Calculations on Ta(CH3) adsorbed on Al-terminated Al3Ta(110) with rev-vdW-DF2 (remark: this method missed its lab check) yield a formation energy relative to Ta(s), CH4(g) and H2(g) of 2.06 eV. Calculations on a surface Mg atom (bonded to 5 O, and to N of the adsorbate; 0.2 Å above the adsorbate-free surface's top heavy atom; one of 3 alike) beside intact adsorbed Ti(NMe2)4 on clean MgO(100) surface (coverage 0.71 per nm²) with r2SCAN on r2SCAN+rVV10 geometries yield a Bader effective charge of magnesium in the ground state of 1.68 e and a net Bader charge of the core-ionized magnesium atom, core-hole charge included of 2.25 e.